DFT results

r²SCAN+rVV10 predicts that the etch step (*Si)2Ge(OH)2 + H2O(g) → (*Si)Ge(OH)3 + *SiH (H2O breaking the Ge-Si back bond; once the site has reacted with 1 H2O) on Si₀.₅Ge₀.₅(100)(2×1) with two H per dimer (one on each atom) (at the Ge that starts bonded to O at 1.79, O at 1.80, Si at 2.40 and Si at 2.41 Å, whose 2.41 Å bond breaks, 1.22 nm² cell) (remark: one random arrangement of the alloy) has a length of the newly formed Ge–O bond in the product of 1.79 Å and a length of the newly formed Si–H bond in the product of 1.49 Å.